DFT results

When Cr1 In1 O4 (Cmcm, No. 63) is calculated with r2SCAN+U, the cell volume per atom is 13.2 A^3/atom.
We ran r2SCAN meta-GGA on Mg1 O4 Y2 (Pnma, No. 62) and found that its cell volume per atom is 12.0 A^3/atom.
When Co2 Pt1 Sn1 (I-4m2, No. 119) is calculated with r2SCAN meta-GGA, the cell volume per atom is 14.5 A^3/atom.
We ran r2SCAN meta-GGA on CoNi3Be4 (Cmmm) and found that its cell volume per atom is 8.6 A^3/atom.
We ran r2SCAN+U+rVV10 on Cs1 Fe12 O48 Si16 (C2, No. 5) and found that its cell volume per atom is 12.8 A^3/atom.
When Y3BO3N2 (Pmmm) is calculated with r2SCAN meta-GGA, the cell volume per atom is 16.6 A^3/atom.
When Ag1 Cs1 F1 N1 O4 Rb2 (P321, No. 150) (nonmagnetic calculation) is calculated with r2SCAN meta-GGA, the cell volume per atom is 20.7 A^3/atom.
When Ba1 Hf5 Sn3 (I4/mmm, No. 139) is calculated with r2SCAN meta-GGA, the cell volume per atom is 26.9 A^3/atom.